Computed values

According to DFT-HSE06, NbTa2Mo in Fm-3m (with the lattice vectors of NbW2Mo) has a calculated bandgap of 0.00 eV.
According to PBE0-1/3, SO3 in P2_1/c (+2% (010) biaxial strain) has a calculated bandgap of 9.25 eV.